Computed values

monoclinic HfO2 (space group P21/c), Si on Hf's site next to interstitial O, charge +1, spin 1/2, about C1 symmetry, nucleus: O with 1 O at 1.32 Å and 2 Hf at 2.20 to 2.53 Å, 1.32 Å from the atom with the most spin; HSE06 hybrid DFT; site-projected net spin of p character (PAW sphere) 0.277 electrons
alpha-quartz SiO2 (space group P3221), interstitial Fe, charge +2, spin 2, about C1 symmetry, nucleus: O with 2 Si at 1.67 Å and 1 Fe at 2.01 Å, 2.01 Å from the atom with the most spin, mean of 2 alike; HSE06 hybrid DFT; site-projected net spin of p character (PAW sphere) 0.034 electrons